First-principles data

Compound, Case, Method, Remark, Result
"free-standing ZrO₂ slab (parent phase: tetragonal P42/nmc, orientation: (101), cation layers: 6)", "indexed using lattice constants 3.6 × 3.6 × 5.2 Å, uncoated, 1 V_O and 2 Zr-site Al per lateral cell of 45 Å², dopants confined to the outermost cation plane", r2SCAN+rVV10, not checked against measurements, "mean change on doping in the bond vectors of cation layer 1, counted from the face near the dopants 0.80 Å; mean change on doping in the bond vectors of cation layer 2, counted from the face near the dopants 0.26 Å; mean change on doping in the bond vectors of cation layer 3, counted from the face near the dopants 0.07 Å; mean change on doping in the bond vectors of cation layer 4, counted from the face near the dopants 0.02 Å; mean change on doping in the bond vectors of cation layer 5, counted from the face near the dopants 0.02 Å; mean change on doping in the bond vectors of cation layer 6, counted from the face near the dopants 0.05 Å"
freestanding (1̄11)-oriented monoclinic Hf₀.₅Zr₀.₅O₂ (P21/c) thin film with a thickness of 6 cation layers, "Hf and Zr in alternate planes, 2×1 cell, bare, doped with 1 Si for Hf per 88 Å² cell, dopants in the middle layers", r2SCAN+rVV10, not checked against measurements, "layer-resolved mean bond-vector change on doping, cation layer 1 from either surface, face-averaged 0.04 Å; layer-resolved mean bond-vector change on doping, cation layer 2 from either surface, face-averaged 0.07 Å; layer-resolved mean bond-vector change on doping, cation layer 3 from either surface, face-averaged 0.15 Å"